Task: estimate the dielectric-dependent PBE0 result for amorphous Sc2O3 on GaN (remark: a learned potential made the glass).
Answer: calculated energy gap of the insulator 5.78 eV

Task: estimate the dielectric-dependent PBE0 result for amorphous Al2Ba2O5 on GaN (remark: a learned potential made the glass).
Answer: calculated energy gap of the insulator 5.55 eV

Q: What does dielectric-dependent PBE0 give for amorphous Ta2O5 on GaN (remark: a learned potential made the glass)?
A: The calculated energy gap of the insulator is 5.68 eV.

Task: estimate the dielectric-dependent PBE0 result for a-CaTiO₃ on top of 4H-SiC (remark: a learned potential made the glass).
Answer: calculated energy gap of the insulator 5.73 eV

Q: What does dielectric-dependent PBE0 give for a-Sr₂Ta₂O₇ on top of GaN (remark: a learned potential made the glass)?
A: The calculated energy gap of the insulator is 6.27 eV.

Task: estimate the dielectric-dependent PBE0 result for amorphous Al0.5Zn0.5O0.76N0.33 on GaN (remark: a learned potential made the glass).
Answer: calculated energy gap of the insulator 3.90 eV

Task: estimate the dielectric-dependent PBE0 result for amorphous La0.6Al0.4O0.91N0.39 on 4H-SiC (remark: a learned potential made the glass).
Answer: calculated energy gap of the insulator 3.86 eV

Q: What does dielectric-dependent PBE0 give for a-Y₀.₈Al₀.₂O₀.₉₁N₀.₃₉ on top of 4H-SiC (remark: a learned potential made the glass)?
A: The calculated energy gap of the insulator is 3.95 eV.

Task: estimate the dielectric-dependent PBE0 result for a-Al₀.₉Si₀.₁O₀.₉₄N₀.₄ on top of 4H-SiC (remark: a learned potential made the glass).
Answer: calculated energy gap of the insulator 5.61 eV

Task: estimate the dielectric-dependent PBE0 result for a-Ba₀.₇Al₀.₃O₁.₁₅ on top of 4H-SiC (remark: a learned potential made the glass).
Answer: calculated energy gap of the insulator 4.73 eV

Task: estimate the dielectric-dependent PBE0 result for a-PTaO₅ on top of 4H-SiC (remark: a learned potential made the glass).
Answer: calculated energy gap of the insulator 6.41 eV

Q: What does dielectric-dependent PBE0 give for amorphous Al2O3 on 4H-SiC (remark: a learned potential made the glass)?
A: The calculated energy gap of the insulator is 7.25 eV.